Calculated properties

lone cesium adatom on suspended monolayer 1H-MoTe2 with one oxygen dopant replacing an Te atom of the upper face
functional: r²SCAN+rVV10
remark: not checked against measurements
through-sheet diffusion barrier from above, starting at the landing site: 7.10 eV
energy barrier for penetration through the sheet from below, measured from the landing site: 6.40 eV

ruthenium (P6₃/mmc, No. 194), interstitial carbon paired with off-centre substitutional fluorine on the ruthenium site, supercell of 96 sites, d(C–F) = 2.36 Å, no host neighbors in common, CN(C–Ru) = 5, CN(F–Ru) = 3
functional: r²SCAN
F off-site displacement: 0.80 Å

V2N (P-31m), Re on V's site, rich limits set by the pure elements or spontaneous vacancies, ignoring other compounds
functional: r²SCAN
remark: not checked against measurements
defect formation energy of dissolved Re, V-rich chemical potentials, bulk Re reference: 1.82 eV
defect formation energy of dissolved Re, N-rich chemical potentials, bulk Re reference: 0.18 eV

hydroxylated monoclinic ZrO2(-111), with 4.5 bridging OH per nm², C atom (bonded to 2 H, C and S) of intact adsorbed HexSH, coverage 0.75 per nm²
functional: r²SCAN+rVV10
remark: at best metastable, as a reacted form is lower
length of the C–H bond: 1.09 Å
d_C-C: 1.52 Å
length of the C–S bond: 1.83 Å
z − z(top heavy atom of the adsorbate-free surface): 1.9 Å

bare Pt(111), O atom (bonded to Ru, and to Pt of the surface; one of 3 alike) of intact adsorbed RuO4, coverage 0.94 per nm²
functional: RPBE ΔSCF on r²SCAN+rVV10 geometries
remark: its lab check passed, but had no case like this
O 1s core-level binding energy (CLBE, Fermi-level reference, aligned to one measured peak): 529.79 eV

HfO2/SiO2 gate stack on Si(110), O atom (bonded to 2 Si at 1.62 to 1.63 Å with an angle of 132°; 2.6 Å from the defect's centre; 2.2 Å into the amorphous SiO2 from the SiO2/HfO2 interface nearest the channel's upper face) at an O vacancy (charge 0; 1.0 Å into the amorphous SiO2 from the SiO2/HfO2 interface nearest the channel's upper face) in a stack
functional: r²SCAN ΔSCF on HSE06 geometries
remark: atoms' shifts narrowly missed their lab check; one small model of the interface
O 1s BE shift vs. the mean BE inside defect-free a-SiO2 on the channel's top surface: -0.12 eV

IrO2 (P42/mnm), interstitial S, most stable site, S takes a site of O and pushes that atom out, S next to 1 O, host O displaced off the lattice sites, S taken from S2 gas
functional: r²SCAN+rVV10 on rescaled r²SCAN geometries
remark: not checked against measurements
dissolution energy neglecting zero-point vibrations: 3.50 eV
ZPE-corrected solution energy (ZPE from r2SCAN): 3.58 eV

amorphous InZnO_x (In/Zn = 1/5), In atom (bonded to 5 O; 3.59 Å from the defect) at an O vacancy (charge 0; the missing O was bonded to 4 Zn; nearest metals Zn at 1.6 Å, Zn at 1.7 Å, Zn at 1.8 Å, Zn at 2.0 Å and Zn at 3.4 Å)
functional: r²SCAN
remark: not checked against measurements; a learned potential made the glass; with the core hole its sign may differ
initial-state In 1s core-level shift (CLS) from the mean In binding energy in the defect-free film: -0.19 eV
defect-induced initial-state shift in the In 1s binding energy of the same atom: -0.11 eV

aqueous-phase reaction of Ge(OH)3-OH with HF and H3O⁺ that breaks the Ge–O bond, associative reaction path, 1 M etchant as a preformed complex, 3 added explicit waters
functional: LC-ωPBE-D3(BJ)/SMD//B3LYP-D4
remark: this method missed its lab check; the change with temperature is unreliable
log10 of the per-bond transition state theory rate in s⁻¹ at 80 °C with 1 M preformed etchant complex: 5.5

initially clean Si(111)-(2×2) adatom–rest-atom surface after adsorption of 11.7 Br atoms per nm², 1.53 nm² surface cell
functional: r²SCAN+rVV10
remark: a rebuilt layer, which a real surface needn't reach; this coverage is unstable against its neighbours, or a lower structure was missed; this method missed its lab check on level shifts
energy of the highest occupied electronic state in the slab's upper half, with the vacuum level at zero: -5.83 eV
vacuum-referenced CBM projected on the upper half of the slab: -4.68 eV

pre-reaction complex of the gas-phase protolysis HfI4 + HN(CH3)2 → Hf(N(CH3)2)I3 + HI, total electron spin 0
functional: ωB97X-D3(BJ)
H–I distance (bond formed in the reaction): 3.24 Å
hydrogen-iodine bond order from Mayer analysis for the bond that the reaction forms: 0.00

CHOH* → HCO* + H* on Hf/N-terminated HfN(100)
functional: r²SCAN+rVV10//rev-vdW-DF2
remark: the same calculation in rev-vdW-DF2 missed its lab check
transition-state energy relative to the adsorbed reactant: 0.61 eV

the aqueous cleavage of the Sn-N bond of SnF3-NHSn(OH)3 (a cluster model of the oxidised surface of a nitride of Sn) by F⁻, 3 further explicit waters, etchant at 1 mol/L, a path on which the metal first binds the new group
functional: ωB97M-V/C-PCM//B3LYP-D4
remark: this method missed its lab check; includes the metal's uptake of water; the metal may hold too few waters; forms with a further bridge, which can be much lower, were left out
G(reactant complex) − G(separated reactants) at 25 °C: -191.7 kJ/mol
relative Gibbs energy of TS1 (Sn-F formation, 25 °C, separated reactants taken as zero): -153.2 kJ/mol
ΔG(separated reactants → intermediate) at 25 °C, with the bond still intact and a new ligand other than water on the metal: -236.9 kJ/mol
G(TS2) − G(separated reactants), Sn–O forming, Sn–N breaking, 25 °C: -131.3 kJ/mol
ΔG of the product complex vs. separated reactants (25 °C): -231.4 kJ/mol

surface reaction CH2C(C)O* → CH2CC* + O* over η2-CuAl(001) (Al/Cu termination, b < c < a setting)
functional: rev-vdW-DF2
remark: the surface itself rearranges
breaking C-O bond distance at the TS: 1.86 Å
magnitude of the imaginary frequency at the transition state in the rigid-slab approximation: 380 cm⁻¹
net Bader charge on the adsorbate in the activated complex: -2.93 e
change in forward activation energy on including zero-point energy: -0.08 eV

4H-silicon carbide, fluorine interstitial complexed with substitutional gallium on the silicon site, most favourable atomic arrangement for each defect charge
functional: HSE06
remark: not checked against measurements
lowest principal elastic dipole moment at charge 0 (positive sign: defect expands the lattice): 11.7 eV
intermediate principal elastic dipole component, charge 0 (sign convention: positive = expansive): 14.5 eV
elastic dipole tensor, max. principal value (q = 0, > 0 for expansion): 35.3 eV

magnesium oxide, substitutional nickel on the magnesium site, charge -1, spin 1/2, about D2h symmetry, nucleus: Mg with 6 O at 2.05 to 2.11 Å, 4.2 Å from the atom with the most spin, mean of 2 alike
functional: DD-PBE0 on HSE06 geometries
remark: the isotropic part lacks core polarization
isotropic hyperfine constant a(²⁵Mg): -1.49 MHz
anisotropic ²⁵Mg hyperfine coupling constant b (A∥ = a + 2b): -0.16 MHz

reaction MoH2(cyclo[CCHCHCHCH])(Cp)* → MoH2(Cp)* + cyclo[CCHCHCHCH]* on Mo/Si-terminated tetragonal MoSi2(110)
functional: harmonic transition-state theory on RPBE//rev-vdW-DF2
lg(k_rev/s⁻¹) at 300 °C, site-normalised, unit coverages: 5.2

gas-phase dissociative electron attachment e⁻ + Ni(EtCp)H → Ni(EtCp) + H⁻
functional: CCSD(T)//ωB97X-D3(BJ)
remark: not checked against measurements
0 K thermochemical limit for the reaction: 2.10 eV

AlN (0001) face with adsorbed fluorine (F/top-layer Al atomic ratio = 0.75), O atom (bonded to H and C, and to Al of the surface; donating an H bond to F) of intact adsorbed acetic acid, coverage 1.00 × 10¹⁴ cm⁻²
functional: r²SCAN+rVV10
remark: the slab has an unscreened polarization field; a bond of the surface opens
length of the O–H bond: 1.04 Å
length of the O–C bond: 1.37 Å
d(O–Al_surf): 1.94 Å
H···F hydrogen-bond length (as donor): 1.51 Å
z − z(top heavy atom of the adsorbate-free surface): 0.0 Å

Mg-W codoped zincblende GaN with 37.5% and 12.5% of the cations replaced, respectively, fully relaxed Ga24Mg18W6N48 supercell, one special quasi-random structure
functional: r²SCAN+rVV10
V/N_cation: 24.52 Å³

gallium nitride, substitutional scandium on the gallium site complexed with substitutional lithium on the gallium site, total magnetization (μB): 3 for q = +1, 2 for q = 0
functional: HSE06
remark: the same atoms are lower as another defect; the spin is unsure; from an extrapolated curve; such values missed their lab check
Franck–Condon shift dFC in charge state +1, from the geometry of charge state 0: 0.54 eV
Huang–Rhys factor on the q = +1 potential energy surface, starting from the q = 0 structure: 14

amorphous In-Ga-Zn-O (In:Ga:Zn = 2:3:1), O atom (bonded to 1 In and 2 Ga; 2.77 Å from the defect) at an O vacancy with one H 2.9 Å away (charge -1; as H on metal; the missing O was bonded to 1 In and 2 Ga; the metals nearest to the vacant site are Ga at 1.4 Å, Ga at 1.6 Å, In at 2.2 Å, Ga at 2.8 Å and Ga at 3.5 Å)
functional: r²SCAN
remark: such values missed their lab check; a learned potential made the glass; metals trap two of the electrons, and in HSE06 such forms are almost never as stable as charge +1
NQCC C_Q for ¹⁷O: 4.89 MHz
quadrupolar asymmetry parameter ηQ: 0.53

W(CH3)6 + OH → W(CH2)(CH3)5 + H2O (abstraction, gas phase)
functional: ωB97M-V//ωB97X-D3(BJ)
Eckart tunnelling factor κ at 100 °C for the highest TS: 1
Eckart tunnelling factor κ at 200 °C for the highest TS: 1
Eckart tunnelling factor κ at 300 °C for the highest TS: 1
Eckart tunnelling factor κ at 400 °C for the highest TS: 1

amorphous In-Ga-Zn-O (In:Ga:Zn = 1:4:1), O atom (neighbours Ga at 1.90 Å (which has 4 O), Zn at 1.99 Å (5 O), Ga at 2.00 Å (3 O); 2.53 Å from the defect) at an O vacancy (charge 0; the missing O was bonded to 3 Ga; nearest metals Ga at 2.2 Å, Ga at 2.3 Å, Ga at 2.3 Å, Zn at 2.8 Å and Ga at 3.1 Å)
functional: r²SCAN with a full core hole
remark: such values missed their lab check; a learned potential made the glass; includes a lasting rearrangement of the glass
ΔE_onset (O K-edge XAS, relative to the same atom without the defect): -1.13 eV
O K-edge XAS centroid shift vs. the same atom in the defect-free structure: -0.35 eV

amorphous SiO2 with 1.4 free OH per nm², etch step (*O)3SiF + HF(g) + NH3(g) → (*O)2SiF2 + *OH + NH3(g) (HF breaking the Si-O back bond, with NH3 as the proton's relay), at the Si that starts bonded to F at 1.58, O at 1.63, O at 1.63 and O at 1.65 Å, whose 1.65 Å bond breaks, 1.45 nm² cell
functional: r²SCAN+rVV10
remark: one patch of a glass that a learned potential made; one site of one small amorphous model; the surface is metastable, as it has a lower form
energy of the highest occupied state of the initial slab, referenced to vacuum: -8.04 eV
E_LUMO (slab, before reaction, vs. vacuum): -2.21 eV
top of the slab's occupied states relative to vacuum at the end of the step, with any evolved gas removed: -7.85 eV
lowest unoccupied energy level of the slab relative to vacuum after the reaction step and removal of any gaseous product: -2.01 eV

germanium, tungsten on a lattice site, total magnetization (μB): 2 for q = 0, 1 for q = -1
functional: HISS
remark: the spin is unsure; such barriers missed their lab check, and real ones can be far lower
Eb,n (classical, CC diagram, q = 0 before capture): 0.01 eV
Marcus electron-capture barrier, q = 0: 0.01 eV

Sb-site-doped GaSb (F-43m) with 5.5×10²⁰ Te atoms per cm³ (3.12% of that sublattice), non-SOC calculation, ordered array of charge-neutral dopants, undoped r2SCAN+rVV10 cell parameters
functional: LAK on r²SCAN geometries
remark: not checked against measurements; the sampled k-points may miss some valleys
Fermi level relative to the conduction band minimum: 0.455 eV

amorphous InGaO_x (In/Ga = 2/1), O atom (bonded to 3 In at 2.09 to 2.16 Å), no defects, quench #3
functional: LAK on r²SCAN geometries
remark: such values missed their lab check; a learned potential made the glass
NQCC C_Q for ¹⁷O: 4.27 MHz

carbon (#227), chromium on a lattice site, charge 0, spin 1, about Td symmetry, nucleus: C with 3 C at 1.50 to 1.51 Å and 1 Cr at 1.78 Å, 1.78 Å from the atom with the most spin, mean of 4 alike
functional: PBEsol on HSE06 geometries
¹³C Fermi contact term a: -13.8 MHz
b(¹³C) (where A∥ = a + 2b): 0.13 MHz
local spin population from Voronoi analysis: -0.006 electrons

gaseous ZnEt(NEtMe), name: ethyl(ethylmethylamido)zinc
functional: G0W0@ωB97X-D3(BJ)//ωB97X-D3(BJ)
remark: not checked against measurements
electron binding energy of occupied level 20, numbered downward from the highest with degenerate levels taken together: 23.8 eV
electron binding energy of occupied level 21, numbered downward from the highest with degenerate levels taken together: 26.9 eV

amorphous In-Ga-Zn oxide (In:Ga:Zn = 1:3:6), Zn atom (bonded to 4 O; 3.73 Å from the defect) at an O vacancy (charge +2; the missing O was bonded to 1 Ga and 3 Zn; nearest metals Zn at 2.0 Å, Zn at 2.5 Å, Zn at 2.8 Å, Zn at 2.8 Å and Ga at 3.0 Å)
functional: r²SCAN
remark: such values missed their lab check; a learned potential made the glass; includes a lasting rearrangement of the glass
⁶⁷Zn NQCC (C_Q): -20.7 MHz
quadrupolar asymmetry parameter ηQ: 0.83

oxygen vacancy near the a-La2O3/a-HfO2 interface, layer: amorphous HfO2, distance from interface 1: 2.3 Å, bonded atoms: 3 Hf
functional: HISS
remark: one site in one model; not converged with the cell's size; a lower structure may be missing; the same calculation in HSE06 missed its lab check
effective electron correlation energy, U_eff, of the defect in charge state +1: 0.37 eV